ZnMnO2 [Pmc21], partner: Pt(111), face: (1 0 0) by a learned potential, on a structure that it relaxed and DFT didn't → adhesion work with the platinum (111) surface predicted by a machine-learned interatomic potential on its own optimized geometry, without DFT optimization 1.83 J/m2